Simulation summary

* CuSrF₄ (#140): DFT-PBEsol largest on-site spin moment 0.709 μ_B
* B₃N₂P (#119): DFT-PBEsol Hill-averaged shear modulus G_H 253.1 GPa, Young's modulus (Voigt–Reuss–Hill average) 581.1 GPa, elastic modulus C11 614.0 GPa, elastic modulus C12 51.84 GPa, elastic modulus C13 144.3 GPa
* ordered IrIn₀.₅Ga₀.₅ (#123): MS2 calculated band gap 0.00 eV
* MoRe₂TaP₄ (#156): SCAN mean atomic volume 14.4 A^3/atom
* Ag₂RuW (#38): DFT-PBEsol electrical resistivity at 300 K 101.4 μΩ-cm
* IrPbRbH₆ (#156): PET-OMat-S (machine-learned potential) Hill-averaged shear modulus G_H 13.85 GPa, Young's modulus (Voigt–Reuss–Hill average) 34.56 GPa, elastic modulus C11 54.49 GPa, elastic modulus C12 29.50 GPa, elastic modulus C13 1.98 GPa, elastic modulus C33 40.67 GPa
* PbGaAlTe4 (P4/nbm): DFT (LDA) bulk modulus B_0 35 GPa
* Cu2TaNbO6 (C2/m): DFT-r2SCAN enthalpy of formation -2.21 eV/atom
* Ca2Au2PAs (P3m1), at 4 GPa: MACE-MPA-0 (machine-learned potential) (remark: doubtful) mean atomic volume 20.7 A^3/atom
* LiNbO3-type MgTiO3 (R3c), -1% uniaxial strain along [0001]: DFT-r2SCAN E(ε) − E(0) 0.875 meV atom⁻¹, stress along the uniaxial loading direction (positive for tension) -2.458 GPa
* Fr₆Se₂IBr (#187), +2% biaxial strain in the (0001) plane, other dimensions held: DFT-HSE06 calculated E_g^dir 2.034 eV
* zinc metasilicate (#2): MACE-MPA-0 (machine-learned potential) (remark: without LO-TO splitting) highest phonon wavenumber at q = 0 (without LO–TO splitting) 916 cm-1
* CuPtNiAl3 (P4mm): DFT-r2SCAN enthalpy of formation -0.65 eV/atom
* sodium thioantimonate (#215): DFT-HSE06 (remark: without LO-TO splitting) highest phonon wavenumber at q = 0 (without LO–TO splitting) 372 cm-1
* Cu₂Ni₃Y (#191): DFT-PBEsol enthalpy of formation -0.28 eV/atom
* CsCl-type GaCo, +2% biaxial strain in the (111) plane: DFT-r2SCAN cell length a 2.872 Å, mass per unit volume 9.029 g/cm^3, average nearest-neighbour interatomic distance 2.435 Å, shortest Ga–neighbor distance in the first coordination shell 2.435 Å, distance from gallium to the furthest atom in its first coordination sphere 2.504 Å, relative change in the (111) interplanar spacing -1.134 % [measured: unstrained GaCo (B2, Pm-3m): a = 2.875 Å]
* AlSc₃Mg₂O₈ (#166): OFR2 mean atomic volume 11.3 A^3/atom
* TiNbGa2 (P4/mmm): DFT-r2SCAN N(E) within ~0.2 eV of E_F 0.448 states/eV per atom, Fermi-surface average of v_F 5.488 10⁵ m/s, unscreened plasma energy averaged over polarisation directions 5.125 eV, Drude ħω_p (ab-plane component) 5.111 eV, c-axis unscreened plasma energy 5.151 eV, directionally averaged resistivity–mean free path product 11.84 10⁻¹⁶ Ω m²
* WMoS4 (P-6m2), -1% uniaxial strain along [11-20]: PBEsol on HSE06 bands + SOC isotropically averaged electron mobility μ_e at 300 K 148.3 cm²/Vs, electron mobility along the stress direction at 300 K 192.4 cm²/Vs, average μ_e perpendicular to the stress direction at T = 300 K 126.2 cm²/Vs, μ_h (300 K, directional average) 588.0 cm²/Vs, 300 K mobility of holes in the loading direction 620.5 cm²/Vs, μ_p (⊥ stress, avg., 300 K) 571.7 cm²/Vs
* InLuN₂ (#141): r2SCAN+rVV10 (remark: doubtful: it includes the strain energy of another functional's geometry) enthalpy of formation -1.09 eV/atom
* Mg3CdAt8 (I-42m): r2SCAN+D3(BJ) mean atomic volume 43.6 A^3/atom
* GaIr₂W (#123): DFT-PBEsol lowest ω_opt(Γ) (< 0 if imaginary) 99.08 cm-1, ab-plane electron-phonon resistivity at 300 K 10.92 μΩ-cm, phonon resistivity ρ_ph parallel to c at T = 300 K 9.632 μΩ-cm, EPC constant λ 0.505, electron mean free path at 300 K 13.22 nm
* GaAl₂LuN₄ (#25): DFT-r2SCAN lowest ω_opt(Γ) (< 0 if imaginary) 116.2 cm-1, ε_∞ (isotropic average) 5.235, n_∞ (orientational average) 2.288
* NaKCsSb (#164), -4.5% uniaxial strain along [11-20], other dimensions held: DFT (LDA) E(ε) − E(0) 8.701 meV atom⁻¹, stress along the uniaxial loading direction (positive for tension) -1.725 GPa
* Sn2O3 (P21/c): DFT-r2SCAN static dielectric constant 17.3
* Ir₂Si (#189): DFT-HSE06 N(E) within ~0.2 eV of E_F 0.584 states/eV per atom
* In₂NaKSi₂ (#99): DFT-HSE06 (remark: doubtful) N(E) within ~0.2 eV of E_F 0.124 states/eV per atom
* Zr₂HfSiC₄ (#156): DFT-r2SCAN enthalpy of formation -0.27 eV/atom
* Au₂Nb₃ (#139): PET-OMat-S (machine-learned potential) (remark: without LO-TO splitting) highest phonon wavenumber at q = 0 (without LO–TO splitting) 232 cm-1
* Zn₂PdNb (#123): DFT-HSE06 elastic modulus C13 139.8 GPa, elastic modulus C33 150.1 GPa, elastic modulus C44 105.6 GPa, ν (Hill average) 0.349, longitudinal wave velocity of the polycrystalline aggregate 4.862 km/s, polycrystalline shear wave velocity 2.340 km/s
* ZnPdZrHf (#99): r2SCAN+SOC calculated band gap 0.00 eV
* WNbS₂Te₂ (#187), on the lattice of TiWS2Te2: HLE17 N(E) within ~0.2 eV of E_F 0.897 states/eV per atom